rhombohedral FeSb3O6F6 (space group R-3m) / a learned potential, on a structure that the potential relaxed and DFT didn't / V_MLIP (MLIP-relaxed geometry, not DFT-relaxed) 17.01 A^3/atom / ΔE_f with both energy and relaxation from an ML potential instead of DFT -1.900 eV per atom / ML-potential decomposition energy (negative if stable, structure relaxed by the potential and not by DFT) 78 meV/atom
tetragonal Y4TaN5 (space group I4/m) / r²SCAN / E_f -1.77 eV per atom
orthorhombic Tl2Ta2SiBAsO12 (space group P212121) / HSE / computed minimum direct energy gap 5.28 eV / computed band-gap energy (incl. SOC) 5.12 eV
Sc2SiBSe (space group P63/mmc), (0001) surface / r²SCAN / surface formation energy 1.26 J/m^2
rhombohedral HgAsP (space group R3m) / r2SCAN+rVV10 / cell volume per atom 24.8 A^3/atom
orthorhombic Ga4Al4P6S3 (space group Cmc21) / r2SCANh / E_f -0.78 eV per atom
monoclinic CuVF5 (space group C2/c) / HSE / computed minimum direct energy gap 2.41 eV
Ba2Ni2Cu (space group R-3m) / r²SCAN / E_f -0.02 eV per atom
Li2Sr2N (space group R-3m) / vdW-DF3-opt2 / total magnetic moment per atom 0.00 μB/atom
monoclinic AgAuSb2Te2 (space group Cc), temperature: 300 / r2SCAN+rVV10 / r2SCAN Boltzmann-transport lattice thermal conductivity κ_l along the best-conducting direction at room temperature 1.88 W/m-K / average LTC at room temperature excluding isotope scattering, from r2SCAN Boltzmann transport calculations 1.51 W/m-K / fractional four-phonon contribution to the inverse lifetime of heat-carrying phonons at room temperature from Boltzmann transport theory at the r2SCAN level 13.9 % / cutoff MFP giving half of the total lattice thermal conductivity at room temperature by the BTE with the r2SCAN meta-GGA 33.4 nm / a-axis lattice thermal conductivity at room temperature (r2SCAN, phonon BTE) 1.84 W/m-K / κ_L along b at room temperature (r2SCAN, phonon BTE) 0.90 W/m-K
tetragonal ordered Mg0.5Zn0.5S (space group P-4m2) / HSE / computed minimum direct energy gap 3.81 eV
orthorhombic Au4Be2Bi (space group Cmcm) / r²SCAN / total magnetic moment per atom 0.00 μB/atom